crystal, space group, system, method, remark, result
"hydroxylated monoclinic HfO2(001), with 7.6 bridging OH per nm²", -, "surface Hf atom (bonded to 6 O, and to F of the adsorbate; 1.1 Å below the adsorbate-free surface's top heavy atom) beside intact adsorbed XeF2, coverage 0.95 per nm²", HSE06 ΔSCF on r²SCAN+rVV10 geometries, "its lab check passed, but had no case like this; its calibration, in a metal, may not carry over; at best metastable, as a reacted form is lower; less sure for a transition metal in a compound", "Hf 4f7/2 BE (vs. E_vac of the adsorbate-free surface, one-point calibration to experiment) 21.44 eV"
adsorbate-free α-quartz SiO₂(0001) terminated by siloxane bridges, -, "etch step (*O)3SiF + HF(g) → (*O)2SiF2 + *OH (HF breaking the Si-O back bond; once the site has reacted with 1 HF), 1.44 nm² cell", r²SCAN+rVV10, one edge is a state of the slab's back, E_HOMO − E_vac of the slab before reaction -8.63 eV; slab LUMO energy vs. vacuum before the reaction step -2.39 eV
breaking of the Si-N bond by HF₂⁻(aq) in SiN_x modeled as the cluster Si(NH₂)₂(OH)-NHSiH₃, -, "no further explicit waters, etchant at 1 mol/L, an alternative to the lowest path found, associative path", DLPNO-CCSD(T)/CBS//B3LYP-D4 plus ωB97M-V/SMD solvation, this method missed its lab check; with so few waters the barrier may be far off; ωB97M-V's Si-N barriers are far below those from measured etch rates, Gibbs free energy of activation ΔG‡ at 25 °C for the greatest climb from the reactants or any previously reached minimum 96.7 kJ/mol
4H-SiC(0001̄) slab with one H atom bonded to each top-layer C atom, -, "O atom (bonded to C and Si of the surface) of adsorbed atomic O, coverage 1.02 per nm²", HSE06 ΔSCF on r²SCAN+rVV10 geometries, "at best metastable, as a reacted form is lower; a bond of the surface opens", "O 1s BE (vs. E_vac of the adsorbate-free surface, one-point calibration to experiment) 534.59 eV"
a-In-Zn-O (cation ratio In:Zn = 5:1), -, "O atom (bonded to 4 In; 2.78 Å from the defect) at an O vacancy holding one H (charge +1; as H on metal; the missing O was bonded to 4 In; nearest metals In at 2.0 Å, In at 2.4 Å, In at 2.5 Å, In at 2.7 Å and Zn at 3.1 Å)", DFT (r2SCAN), "not checked against measurements; a learned potential made the glass; without the cell's charged background, about 0.2 eV higher per unit of positive charge; with the core hole its sign may differ", initial-state oxygen 1s core-electron binding energy minus its mean value in the film without defects 0.30 eV; initial-state chemical shift of the O 1s XPS binding energy from the same atom's defect-free value 0.02 eV
bromine-terminated silicon (111) with one Si-Br bond per top-layer atom, -, "etch step (*Si)3SiBr + HF(g) → (*Si)2SiBrF + *SiH (HF breaking the Si-Si back bond), 1.15 nm² cell", r²SCAN+rVV10, this method missed its lab check on barriers; a higher saddle may lie on the way; other bonds change too; the product probably lies well above its usual form, backward barrier 1.58 eV
clean Cu(111), -, "surface Cu atom (bonded to 9 Cu, and to N of the adsorbate; 0.2 Å above the adsorbate-free surface's top heavy atom) beside intact adsorbed HNEt2, coverage 1.14 per nm²", r²SCAN on r²SCAN+rVV10 geometries, -, "initial-state Bader charge of Cu (no core hole) 0.16 e; Bader charge on core-ionised Cu, counting the hole's positive charge 0.66 e"
non-crystalline In–Ga–Zn oxide with [In]:[Ga]:[Zn] = 5:1:3, -, "Zn atom (bonded to 4 O; 3.49 Å from the defect) at an O vacancy with one H 2.5 Å away (charge -1; as H on metal; the missing O was bonded to 2 In, 1 Ga and 1 Zn; the metals nearest to the vacant site are In at 1.8 Å, In at 1.9 Å, In at 2.7 Å, In at 3.3 Å and Ga at 3.6 Å)", DFT (r2SCAN), "not checked against measurements; a learned potential made the glass; it may ionize in a larger cell; metals trap two of the electrons, and in HSE06 such forms are almost never as stable as charge +1; without the cell's charged background, about 0.2 eV higher per unit of positive charge; with the core hole its sign may differ", initial-state zinc 1s core-electron binding energy minus its mean value in the film without defects 0.17 eV; initial-state chemical shift of the Zn 1s XPS binding energy from the same atom's defect-free value -0.01 eV
a-In-Zn-O (cation ratio In:Zn = 2:1), -, "O atom (bonded to 2 In and 2 Zn; 3.48 Å from the defect) at two interstitial H from a split H2 (charge 0; as one H on metal and a hydroxyl; the metals nearest to either H are Zn at 1.7 Å, In at 2.1 Å, In at 2.6 Å, In at 2.8 Å and In at 2.9 Å)", DFT (r2SCAN), such values missed their lab check; a learned potential made the glass, ¹⁷O C_Q 3.25 MHz; quadrupole asymmetry parameter η 0.74
2H-stacked WS₂ (P63/mmc) in which tellurium substitutes for 1% of the sulfur atoms (impurity density 3.7×10²⁰ cm⁻³), -, "bulk layered crystal, periodic array of neutral dopants, at the undoped r2SCAN+rVV10 lattice, no spin-orbit coupling", TASK on r²SCAN+rVV10 geometries, not checked against measurements, ΔEV on doping (host-core aligned) 0.003 eV; remaining spectral weight at the top of the valence band 100 %; Te contribution to the valence band maximum 0.3 %; dopant-induced CB edge shift (host-core reference) -0.016 eV; CBM spectral weight 98 %; Te character at the bottom of the conduction band 0.8 %
alpha-Al₂O₃, -, "complex of substitutional silicon on the aluminum site and substitutional silicon on the aluminum site, charge -2, C3 symmetry", DFT (r2SCAN), -, average distance between the defect Si atom and 3 neighboring O atoms 1.635 Å; total spin magnetic moment 0 Bohr magnetons
amorphous In-Ga-Zn oxide (In:Ga:Zn = 1:3:2), -, "O atom (bonded to 1 In, 1 Ga and 2 Zn; 3.26 Å from the defect) at an O vacancy (charge +2; the missing O was bonded to 2 Ga and 1 Zn; nearest metals Ga at 1.9 Å, Zn at 2.1 Å, Ga at 2.6 Å, Ga at 3.2 Å and Zn at 3.3 Å)", HSE06 on r²SCAN geometries, such values missed their lab check; a learned potential made the glass, ¹⁷O C_Q 3.90 MHz
non-crystalline In–Ga–Zn oxide with [In]:[Ga]:[Zn] = 1:4:1, -, "In atom (with a share of the trapped electrons; neighbours O at 2.12, 2.14 and 2.15 Å; nearest metal Ga at 2.72 Å; 3.57 Å from the defect) at interstitial H (charge -1; as a hydroxyl; nearest metals Ga at 2.5 Å, Ga at 2.5 Å, Ga at 2.7 Å, Ga at 2.9 Å and Zn at 2.9 Å)", LAK on r²SCAN geometries, "such values missed their lab check, which had only other elements; a learned potential made the glass; metals trap two of the electrons, and in HSE06 such forms are almost never as stable as charge +1; includes a lasting rearrangement of the glass", ¹¹⁵In C_Q -335 MHz; quadrupole asymmetry parameter η 0.33
bare Mo(110), -, "band of the symmetric C-H stretch of CH3 bonded to O (one mode per cell) at the reacting site before the step OMe* + H* → MeOH (earlier: MeOH dissociates at a bond to H), 1.1 nm² cell", DFT (PBEsol), -, avg. bond length (stretching bonds) 1.103 Å
CoCp2 adsorbed on bare β-Ga2O3(010), -, "coverage 0.73 per nm², intact", r²SCAN+rVV10, "the surface is metastable, as it has a lower form; at best metastable, as a reacted form is lower in r2SCAN+rVV10", "Bader net charge on the adsorbed molecule or its fragments 0.27 e; ΔE_vac on adsorption -1.51 eV; adsorbate magnetic moment, Hirshfeld spin analysis, magnitude 0.86 Bohr magnetons"
monolayer h-BN, -, "etch step F2(g) → F (near the surface, with no covalent bond to it) + F (on 1 B) (F2 breaking its F-F bond), 1.35 nm² cell", RPBE//r²SCAN+rVV10, not checked against measurements, "ΔE of the same dissociation, separated reactants to lowest-energy product found, bonding not necessarily as in the equation -0.73 eV"
"hydroxylated anatase TiO2(001), with 4.7 terminal OH per nm²", -, "reaction O-H* + Ti(OEt)4 → O-Ti(OEt)3* + EtOH (first ligand exchange), 1.28 nm² cell", r²SCAN+rVV10, not checked against measurements; the path is probably at a poor site, energy change from separated reactants to products still adsorbed on the surface -1.59 eV
cubic AuAl₂, "Fm3̄m, no. 225", "isolated 2.34 nm thick (110) slab, 11 atomic layers", DFT (r2SCAN), -, separation of atomic planes 1 and 2 from the top after relaxation 2.106 Å; separation of atomic planes 2 and 3 from the top after relaxation 2.122 Å; separation of atomic planes 3 and 4 from the top after relaxation 2.119 Å
F-terminated bixbyite In₂O₃(111) (3.4 F nm⁻²), -, "reaction In* + NMe3(g) → In(NMe3)* at a top In atom (originally bonded to 3 O and 3 F), 1.78 nm² cell", r²SCAN+rVV10, not checked against measurements; a state may be metastable, reaction energy ΔE for taking up the ligand -0.86 eV
Aurivillius-phase SrBi₂Ta₂O₉, "Cmc2₁, no. 36", substitutional aluminum on the tantalum site, DFT (r2SCAN), this charge state isn't settled, Al–O nearest-neighbour bond length for charge +4 1.80 Å; aluminum displacement from the lattice site in the +4 charge state 0.40 Å; Al–O nearest-neighbour bond length for charge +2 1.83 Å; aluminum displacement from the lattice site in the +2 charge state 0.41 Å; Al–O nearest-neighbour bond length for charge +1 1.89 Å; aluminum displacement from the lattice site in the +1 charge state 0.29 Å
orthorhombic Sb2Se3, Pnma, "Hf on Sb's site, on the 4c site with 5 Se neighbours at a mean 2.84 Å, with the pure elements as reservoirs", hybrid DFT (HSE06), a hybrid suits this metal reservoir poorly; not checked against measurements, "formation energy for EF in the middle of the band gap -3.05 eV; energetically most favorable charge state, Fermi level halfway between VBM and CBM 1 e; defect formation energy at the valence band maximum (q = +1) -3.77 eV; defect formation energy at the valence band maximum (q = -1) -1.28 eV"
bare Ir(111), -, "ordered monolayer of the carboxylic acid C7H5F9O2 (R-COOH → RCOO* + ½ H2, R = 1H,1H,2H,2H-perfluorohexyl), 3.14 molecules per nm², 2 per cell", r²SCAN+rVV10 on rev-vdW-DF2 geometries, this kind of calculation missed its lab check; such changes were mostly too negative, change in work function after coating (Δφ) 0.07 eV
a-In-Ga-O (cation ratio In:Ga = 1:1), -, "O atom (bonded to 2 In and 1 Ga at 1.83 to 2.14 Å), defect-free, quenched sample 7", r²SCAN with semicore states, such values missed their lab check; a learned potential made the glass, ¹⁷O C_Q 4.26 MHz
Al(CH₃)₂Cl adsorbate on the IrAl(110) slab with mixed Al–Ir termination and a pre-existing Al adlayer of 3.9 atoms/nm², -, 1.02 nm² cell, rev-vdW-DF2, it may split as it lands, shortest Al(adsorbate)–Al(surface) bond length 2.64 Å; nearest surface Al distance from adsorbate Cl 2.20 Å; max. Al-C bond length (adsorbate) 1.98 Å; Al–Cl bond length in the adsorbate 2.60 Å